DFT results

Q: What does r2SCAN+rVV10 give for a short-circuited W(110)/HfO2(001)/W(110) capacitor with a polar Pca2_1 film (8 cation planes thick, bcc W strained to fit the film, abrupt single-domain model, polarization counted from cubic fluorite, polarized from bottom to top, with one O moved from the film's outermost layer into the electrode at the top interface, one per 79 Å², neutral cell, planes counted from the interface that the polarization points away from) (remark: not checked against measurements)?
A: The defect-induced band shift relative to the Fermi level in cation plane 7 is -0.14 eV and the defect-induced band shift relative to the Fermi level in cation plane 8 is -0.06 eV.